We ran r2SCAN on Ba₄CaPtIn₂ (Fmmm) and found that its magnetization M is 0.12 μB/atom.
When SrCa3Sn2 (I-42d) is calculated with r2SCAN, the magnetization M is 0.00 μB/atom.
When PtIrF8 (C2) is calculated with r2SCAN, the magnetization M is 0.10 μB/atom.
We ran r2SCAN on Ce₃Ni₂Sn₇ (Cmmm) (remark: the magnetic order is undecided) and found that its magnetization M is 0.07 μB/atom.
When MnCuGa (Cmcm) is calculated with r2SCAN, the magnetization M is 0.00 μB/atom.
We ran r2SCAN on Cs₂RbAu₃ (Immm) and found that its magnetization M is 0.00 μB/atom.
When CaMnGe (P63/mmc) is calculated with r2SCAN, the magnetization M is 0.00 μB/atom.
We ran r2SCAN+rVV10 on Mn₂ZrSn (Fm3̄m) and found that its magnetization M is 1.51 μB/atom.
We ran r2SCAN on Mn₂NiCu (Fm3̄m) and found that its magnetization M is 2.16 μB/atom.
We ran PBE on Cs₃K₂NaTe₃ (Amm2) and found that its magnetization M is 0.00 μB/atom.
When CeOsGa (C2/m) is calculated with r2SCAN, the magnetization M is 0.00 μB/atom.
We ran r2SCAN+rVV10 on Zn₃AsI₃ (Pm) and found that its magnetization M is 0.00 μB/atom.
When RbZn₄SbAs₂ (P4/nmm) is calculated with r2SCAN, the magnetization M is 0.00 μB/atom.
When CsTe (Pm-3m) is calculated with PBE, the magnetization M is 0.50 μB/atom.
When FeMo₃S₄ (P1̄) is calculated with r2SCAN, the magnetization M is 0.00 μB/atom.
When SnGe₂O₆ (P4₂/mnm) is calculated with r2SCAN, the magnetization M is 0.00 μB/atom.
We ran HSE06 on Sr₂Mn₂BiAs₃ (Imm2) and found that its magnetization M is 0.00 μB/atom.
When Co₂Ni₂Zn (I4/mmm) is calculated with PBEsol, the magnetization M is 0.00 μB/atom.
When Fe₂W₃O₁₂ (Pm) is calculated with r2SCAN+U, the magnetization M is 0.00 μB/atom.
When NaAsSe2 (C2/c) is calculated with r2SCAN, the magnetization M is 0.00 μB/atom.
When KAsF₆ (Fm3̄m) is calculated with PBE0, the magnetization M is 0.00 μB/atom.
When Na2ReBr6 (Fm-3m) is calculated with r2SCAN+rVV10, the magnetization M is 0.00 μB/atom.
We ran r2SCAN on Ra2LuTaO6 (Fm-3m) and found that its magnetization M is 0.00 μB/atom.
We ran r2SCANh on CaCdSe₂ (R3̄m) and found that its magnetization M is 0.00 μB/atom.
When TlMnFeS₃ (C222₁) is calculated with r2SCAN, the magnetization M is 0.00 μB/atom.
We ran r2SCAN+rVV10 on NiTiN₂ (R3̄m) and found that its magnetization M is 0.00 μB/atom.
When Pd₂PtAg (P4/mmm) is calculated with r2SCAN, the magnetization M is 0.00 μB/atom.
We ran r2SCAN+U on RbMgFeF6 (Ima2) and found that its magnetization M is 0.00 μB/atom.
We ran r2SCAN on LaBe₂H₇ (P4₁2₁2) and found that its magnetization M is 0.00 μB/atom.
When Ca2TaN3 (Cc) is calculated with PBE, the magnetization M is 0.00 μB/atom.
When Li2FeH5 (Cmcm) is calculated with PBE, the magnetization M is 0.12 μB/atom.
When RbMn₂I₅ (C2) is calculated with r2SCAN, the magnetization M is 0.00 μB/atom.